α-N (Pa-3)
functional: rev-vdW-DF2
remark: doubtful
hole mass (harmonic mean over directions): 7.371 m_e

HgCdSTe (R3m), -2% biaxial strain in the (0001) plane
functional: r2SCAN
lattice constant a: 4.333 Å
lattice constant c: 22.00 Å
density: 6.580 g/cm³
mean distance to the nearest neighbour: 2.611 Å
shortest distance from Hg to its first shell of neighbours: 2.628 Å
longest distance from Hg to its first shell of neighbours: 2.815 Å

Cu₂HgSnS₂Se₂ (C2)
functional: PBEsol
energy relative to the Fmm2 order: 0.782 meV/atom

Ta4Ir5P5 (I-4), at 4 GPa
functional: PBEsol
hole mass (harmonic mean over directions): 2.151 m_e

GeSn₈C (R3m), at 1 GPa
functional: GFN1-xTB (tight binding)
volume: 27.6 Å³ per atom

KInI₃ (R3)
functional: r2SCAN0
theoretical band gap: 2.26 eV

Fe₇Ni (Fm-3m)
functional: PBEsol+DMFT
remark: not the ground state
largest lasting moment of a d shell in the paramagnet: 1.785 μB
largest instantaneous moment of a d shell: 2.393 μB
mass enhancement of the quasiparticles: 4.202

RbLi₂AsCl₆ (R-3)
functional: PBEsol
density: 2.397 g/cm³
mean distance to the nearest neighbour: 2.572 Å
lattice constant a: 6.316 Å
lattice constant c: 23.28 Å
mean distance from the As site to its 6 nearest neighbours: 2.491 Å

Y₅ScNi₂Zn₄ (C2/m)
functional: r2SCAN
density of states within about 0.4 eV of the Fermi level: 0.637 states/eV per atom

Co₂Ag (I4/mcm)
functional: MACE-MPA-0 (machine-learned potential)
lowest optical phonon at the zone centre (negative if imaginary): -104.1 cm⁻¹

Ba₇FeBi₂O₂ (I4/mmm)
functional: TASK
remark: doubtful
density of states within about 0.4 eV of the Fermi level: 0.192 states/eV per atom
spin polarisation near the Fermi level: -49.24 %

MgMnSe₂ (P-4m2)
functional: PBEsol
formation energy: -0.72 eV per atom

MgAl₂GeO₆ (P-3m1)
functional: HSE06+D3
lattice constant a: 2.949 Å
lattice constant c: 13.98 Å
density: 3.893 g/cm³
mean distance to the nearest neighbour: 1.818 Å
shortest distance from Al to its first shell of neighbours: 1.685 Å
longest distance from Al to its first shell of neighbours: 1.804 Å

NdPd₂Sn₂ (I4/mmm), -1% uniaxial strain along [100]
functional: r2SCAN
remark: doubtful: the cells may be in different spin or electronic states, so their differences needn't come from the stated change
density of states within about 0.2 eV of the Fermi level: 3.807 states/eV per atom
spin polarisation near the Fermi level: 83.95 %
largest spin moment on one atom: 3.113 μB
energy relative to the unstrained cell: 15.04 meV/atom
uniaxial stress, positive in tension: -0.473 GPa

Ta₂Ni₁₂Si₇ (P-3)
functional: r2SCAN
density of states within about 0.4 eV of the Fermi level: 0.551 states/eV per atom

KNiIn4 (Pmma)
functional: PBE
net magnetic moment: 0.00 μB per atom

ScPb2NbO6 (Amm2)
functional: PBEsol
static dielectric constant: 48.3

Ca2NiPtO6 (P-3m1)
functional: r2SCAN
theoretical smallest direct gap: 1.346 eV

Sc4TiMnNi6 (P-3m1)
functional: BEEF-vdW
theoretical band gap: 0.00 eV

Ge5S2SeTe2 (R-3m)
functional: r2SCAN
volume: 22.8 Å³ per atom

Mg2ZnAs2 (Ibam), +3% uniaxial strain along [001], other dimensions held
functional: HSE06
remark: doubtful: the gap is so narrow that the bands may be crossed or inverted
theoretical band gap: 0.11 eV

Sr3Mg2Li2As4 (P-3m1)
functional: PET-OMat-S+D3(BJ) (machine-learned potential)
elastic constant C44: 41.47 GPa
Poisson's ratio (Hill average): 0.189
longitudinal speed of sound in a polycrystal: 4.902 km/s
transverse speed of sound in a polycrystal: 3.035 km/s
elastic Debye temperature: 347.8 K

PNO₂F₆ (C2/m), -1% biaxial strain in the (001) plane
functional: B1WC
theoretical band gap: 5.43 eV

Co6PtPd (Cm)
functional: MACE-MPA-0 (machine-learned potential)
volume: 12.2 Å³ per atom

Co₃CuInBi (P3m1)
functional: PBEsol
density of states within about 0.2 eV of the Fermi level: 0.828 states/eV per atom
spin polarisation near the Fermi level: 7.63 %
largest spin moment on one atom: 0.548 μB

Mg₃Cu₄Sn (I4/mmm), on the lattice of Mg3Cu4Al
functional: r2SCAN
density of states within about 0.2 eV of the Fermi level: 0.235 states/eV per atom

In2BSbAs2 (Imm2), -0.5% uniaxial strain along [100]
functional: mBEEF
density of states within about 0.2 eV of the Fermi level: 0.100 states/eV per atom

LiRuO₃ (P2₁/c)
functional: PBEsol
volume: 14.6 Å³ per atom

C₄H₁₂F₂CuN₂₀ (P4nc)
functional: r2SCAN+D3(BJ)-ATM
net magnetic moment: 0.03 μB per atom

Pd₅CuCd₄ (P4/mmm), +3% uniaxial strain along [110]
functional: r2SCAN
mean transverse strain: -0.977 %

TiTa₄ (Fmmm)
functional: MACE-MPA-0 (machine-learned potential)
remark: without LO-TO splitting
highest zone-center phonon frequency: 145 cm⁻¹

ZrSc₅AlAs₂ (Amm2)
functional: rev-vdW-DF2
density of states within about 0.2 eV of the Fermi level: 1.294 states/eV per atom